crystal & space group & case & method & remark & static dielectric constant & observed \\
\hline
monoclinic Cs2KTlF4 & Cm, No. 8 & - & r²SCAN & - & 8.8 & - \\
coesite (SiO2) & - & +0.5% biaxial strain parallel to (010) & r²SCAN & - & 5.0 & unstrained SiO2 (amorphous, silica glass): static permittivity = 3.8 (298 K) \\
tetragonal Ba2TlSbO6 & I4/m, No. 87 & - & PBEsol & doubtful & 23.2 & - \\
chalcopyrite CuBS2 & - & +3% biaxial strain parallel to (110) & PBEsol & - & 10.1 & - \\
orthorhombic IrAlS & Pmn21, No. 31 & - & PBEsol & doubtful & 25.8 & - \\
K2Li2SSe & P4mm & - & PBEsol & - & 8.4 & - \\
tetragonal Pb4CdS5 & I4, No. 79 & - & PBEsol & doubtful & 85.2 & - \\
tetragonal MgBeHg2Te4 & I-42m, No. 121 & - & PBEsol & doubtful & 15.2 & - \\